Within DFT (PBEsol), Sn₂AgNi₂Pd (Cmmm, #65) (+2.4% biaxial strain parallel to (100)) is found to have an electronic density of states near the Fermi level (within about 0.2 eV) of 0.506 states/eV per atom, a total energy per atom referenced to zero strain of 9.659 meV/atom and an average in-plane stress (tensile positive) of 3.818 GPa.
Within HSE06 hybrid DFT, Al₂PtLi (Fm-3m, #225) is found to have a calculated bandgap of 0.00 eV.
Within DFT (PBEsol), ordered NaBeAs₀.₇₅P₀.₂₅ (Imm2, #44) is found to have a calculated bandgap of 1.16 eV.
Within Stillinger-Weber (force field), Hg4CdSe2Te3 (Imm2) (+1% biaxial strain in the (010) plane, other dimensions held) (remark: without LO-TO splitting) is found to have a highest optical phonon frequency at Γ of 225 1/cm.